compound; system; functional; remark; lg P at 25 °C (permeability P in mol/(m·s·Pa), dilute permeant, median over 5 cells); lg P at 200 °C (permeability P in mol/(m·s·Pa), dilute permeant, median over 5 cells); lg P at 400 °C (permeability P in mol/(m·s·Pa), dilute permeant, median over 5 cells); lg P at 900 °C (permeability P in mol/(m·s·Pa), dilute permeant, median over 5 cells)
amorphous SiO2 of low density; one CH4 molecule; transition-state theory on PBE0-D3(BJ) on r2SCAN+rVV10 geometries; "not checked against measurements; the glass is a bond-switching model; uncertain by an order of magnitude or more; a real film may be far more permeable"; -17.1; -16.0; -15.4; -14.6